First-principles data

Task: estimate the HSE06 hybrid DFT result for the Vac_O (q = 0) defect (next to 4 Zn) in MgCd2Zn2O5 [I-4m2, #119] (50-atom supercell, elemental reference states) (remark: doubtful: it includes the strain energy of another functional's geometry).
Answer: formation energy 4.02 eV

Task: estimate the HSE06 hybrid DFT result for the (010) Au3Ge2 surface [P-1, #2] (d_slab = 15.8 Å).
Answer: work function 4.51 eV

Q: What does r2SCAN-L give for Ti8Ir2AgAu [I4/mmm]?
A: The computed band gap is 0.00 eV.

Q: What does DFT (PBEsol) give for a (100) surface slab of ordered Hf0.5Ti0.5C (approximately 10 Å thick, {110} in cubic notation, with chromium replacing the outermost titanium)?
A: The density of states within about 0.2 eV of the Fermi level is 0.380 states/eV per atom, the spin polarisation near the Fermi level is 13.02 % and the largest spin moment on one atom is 1.452 μB.